DFT results

orthorhombic BiSF (Pnma)
functional: PET-MAD-S 1.6+D3(BJ) (machine-learned potential)
average volume per atom: 18.7 A^3/atom

HfGa2-type Al₂Ti
functional: LAK
electronic DOS in a window of about ±0.4 eV centered on the Fermi energy: 0.401 states/eV per atom

trigonal ordered Si₁.₅Sn₀.₅C (P3m1)
functional: HSE06
average volume per atom: 15.1 A^3/atom

YRu3AlSn (P63/mmc), +2.4% biaxial strain in the (0001) plane
functional: r2SCAN
electronic DOS in a window of about ±0.4 eV centered on the Fermi energy: 1.031 states/eV per atom
total energy per atom referenced to zero strain: 15.88 meV atom⁻¹
mean in-plane stress σ_∥ (positive = tensile): 5.629 GPa